a substitutional nitrogen impurity (N_O) in amorphous InGaZnO4 prepared by melt quenching at 3 K/ps (charge 0, with N bonded to Ga at 1.93 Å, Zn at 2.01 Å, Zn at 2.17 Å, In at 2.25 Å) was studied in DFT (r2SCAN) (remark: a learned potential made the glass), where its Bader charge of that N equals -1.22 e.